Calculated properties

1. tantalum diantimonide (TaSb$_2$) (No. 12), (0 0 1) slab, film 14.3 angstroms in thickness: GGA-PBEsol average nearest-neighbor distance 2.819 Å, vertical distance between the film's topmost and bottommost nuclei 12.64 Å, shortest interatomic distance 2.783 Å
2. TaNbO5 (Cm), (010) surface, 9.6 Å film: GGA-PBEsol average nearest-neighbor distance 1.883 Å, vertical distance between the film's topmost and bottommost nuclei 8.607 Å, shortest interatomic distance 1.790 Å
3. TiMoN$_2$O$_2$ (No. 12), (0 0 1) slab, film 12.6 angstroms in thickness: GGA-PBEsol average nearest-neighbor distance 1.840 Å, vertical distance between the film's topmost and bottommost nuclei 10.92 Å, shortest interatomic distance 1.724 Å
4. Ti2NBr (P-6m2), (11-20) surface, 9.3 Å film: GGA-PBE average nearest-neighbor distance 2.205 Å, vertical distance between the film's topmost and bottommost nuclei 9.519 Å, shortest interatomic distance 1.969 Å
5. NiAs-type platinum monobismuthide, (10-10) slab, film 15.1 angstroms in thickness: GGA-PBEsol average nearest-neighbor distance 2.783 Å, vertical distance between the film's topmost and bottommost nuclei 13.50 Å, shortest interatomic distance 2.731 Å
6. NbCoNiSi$_2$ (No. 119), (1 0 0) slab, film 3.6 angstroms in thickness: GGA-PBEsol average nearest-neighbor distance 2.279 Å, vertical distance between the film's topmost and bottommost nuclei 2.455 Å, shortest interatomic distance 2.199 Å
7. MnFe (No. 221), (1 1 0) slab, film 11.6 angstroms in thickness: DFT-LDA (remark: doubtful) average nearest-neighbor distance 2.335 Å, vertical distance between the film's topmost and bottommost nuclei 10.04 Å, shortest interatomic distance 2.257 Å
8. FeCo$_3$ (No. 221), (1 1 1) slab, film 6.0 angstroms in thickness: r²SCAN average nearest-neighbor distance 2.462 Å, vertical distance between the film's topmost and bottommost nuclei 4.013 Å, shortest interatomic distance 2.460 Å
9. ordered InSbTe$_{2.5}$Se$_{0.5}$, ultrathin sheet: GGA-PBEsol average nearest-neighbor distance 2.876 Å, thickness excluding van der Waals radii 7.107 Å, length of lattice vector a 4.208 Å, length of lattice vector b 7.254 Å, avg. distance from Te to its 3 NNs 2.972 Å, avg. distance from Se to its 3 NNs 2.794 Å
10. monoclinic cupric fluoride, (0 1 0) slab, film 11.6 angstroms in thickness: GGA-PBEsol average nearest-neighbor distance 1.900 Å, vertical distance between the film's topmost and bottommost nuclei 11.31 Å, shortest interatomic distance 1.874 Å
11. ordered Mg$_{0.5}$Hg$_{0.5}$S (No. 123), (1 1 0) slab, film 8.1 angstroms in thickness: GGA-PBE average nearest-neighbor distance 2.644 Å, vertical distance between the film's topmost and bottommost nuclei 5.718 Å, shortest interatomic distance 2.506 Å
12. InBi (P4/nmm), (001) surface, 14.6 Å film: GGA-PBEsol average nearest-neighbor distance 3.067 Å, vertical distance between the film's topmost and bottommost nuclei 13.38 Å, shortest interatomic distance 3.027 Å
13. MnCoAs (No. 25), (1 0 0) slab, film 12.4 angstroms in thickness: GGA-PBEsol average nearest-neighbor distance 2.337 Å, vertical distance between the film's topmost and bottommost nuclei 10.87 Å, shortest interatomic distance 2.257 Å
14. ordered GaP$_{0.5}$As$_{0.5}$ (No. 156), (11-20) slab, film 5.9 angstroms in thickness: GGA-PBE average nearest-neighbor distance 2.385 Å, vertical distance between the film's topmost and bottommost nuclei 4.518 Å, shortest interatomic distance 2.330 Å
15. Hf2TiN3 (Immm), (001) surface, 18.7 Å film: GGA-PBEsol average nearest-neighbor distance 2.157 Å, vertical distance between the film's topmost and bottommost nuclei 16.98 Å, shortest interatomic distance 2.048 Å
16. CoNiSi$_4$ (No. 59), (1 0 0) slab, film 5.7 angstroms in thickness: GGA-PBEsol average nearest-neighbor distance 2.293 Å, vertical distance between the film's topmost and bottommost nuclei 3.857 Å, shortest interatomic distance 2.277 Å
17. hexagonal close-packed elemental silver, (10-10) slab, film 7.5 angstroms in thickness: GGA-PBEsol average nearest-neighbor distance 2.814 Å, vertical distance between the film's topmost and bottommost nuclei 5.584 Å, shortest interatomic distance 2.807 Å
18. BaCaBi2S4F2, sheet: GGA-PBE average nearest-neighbor distance 2.544 Å, thickness excluding van der Waals radii 11.35 Å, length of lattice vector a 5.751 Å, length of lattice vector b 5.768 Å, avg. distance from Ca to its 4 NNs 2.330 Å, avg. distance from Ba to its 4 NNs 2.683 Å
19. W$_2$MoSi$_6$ (No. 21), (0 0 1) slab, film 19.9 angstroms in thickness: GGA-PBE average nearest-neighbor distance 2.528 Å, vertical distance between the film's topmost and bottommost nuclei 17.81 Å, shortest interatomic distance 2.440 Å
20. AgAl$_3$ (No. 12), (0 0 1) slab, film 4.8 angstroms in thickness: GGA-PBEsol average nearest-neighbor distance 2.618 Å, vertical distance between the film's topmost and bottommost nuclei 2.565 Å, shortest interatomic distance 2.581 Å
21. silver sulphide (Ag$_2$S) (No. 63), (1 0 0) slab, film 9.3 angstroms in thickness: GGA-PBEsol average nearest-neighbor distance 2.410 Å, vertical distance between the film's topmost and bottommost nuclei 7.950 Å, shortest interatomic distance 2.347 Å
22. Ta$_3$Mo$_3$N$_4$ (No. 99), (1 1 0) slab, film 6.4 angstroms in thickness: GGA-PBEsol average nearest-neighbor distance 2.072 Å, vertical distance between the film's topmost and bottommost nuclei 4.697 Å, shortest interatomic distance 2.024 Å
23. Pd$_4$Se (No. 114), (0 0 1) slab, film 11.3 angstroms in thickness: GGA-PBEsol average nearest-neighbor distance 2.445 Å, vertical distance between the film's topmost and bottommost nuclei 9.739 Å, shortest interatomic distance 2.413 Å
24. Bi$_3$SbTe$_6$ (No. 8), ultrathin sheet, 1 ML: PBE+D3(BJ) average nearest-neighbor distance 3.056 Å, thickness excluding van der Waals radii 7.562 Å, length of lattice vector a 4.318 Å, length of lattice vector b 7.497 Å